First-principles data

We ran r2SCAN meta-GGA on Ag4SnGe (space group P1) and found that its mean density of states in a window of roughly ±0.4 eV centred on EF is 0.314 states/eV per atom, its highest Γ-point phonon frequency of the simulation cell is 137.2 1/cm and its mixing enthalpy with respect to C2/m Ag2Sn and C2/m Ag2Ge is -2.026 meV atom⁻¹.